tetragonal Ba3PbBr4F4 (No. 99)
functional: r2SCAN+rVV10
electron band mass: 0.82 m0

hexagonal CmHPo (No. 187)
functional: r2SCAN
electron band mass: 0.56 m0

orthorhombic KGaO2 (No. 61)
functional: r2SCAN
electron band mass: 0.40 m0

monoclinic CaBiCuS3 (No. 11)
functional: r2SCAN
electron band mass: 0.67 m0

triclinic K4SnO4 (No. 2)
functional: r2SCAN
electron band mass: 0.48 m0

wolframite-type MgMoO4
functional: r2SCAN
electron band mass: 2.20 m0

CdNi2TeO6 (R3)
functional: r2SCAN+U
electron band mass: 0.33 m0

triclinic CuSbO3F (No. 2)
functional: r2SCAN
electron band mass: 0.38 m0

Ag2ZnF4 (Pbam)
functional: r2SCAN
electron band mass: 0.48 m0

tetragonal LaPuCd2Sb2O2 (No. 99)
functional: r2SCAN
electron band mass: 5.70 m0

monoclinic CsCoRhSe3 (No. 11)
functional: r2SCAN+rVV10
electron band mass: 4.10 m0

stannite-type Ag2FeSnS4
functional: r2SCAN
electron band mass: 1.00 m0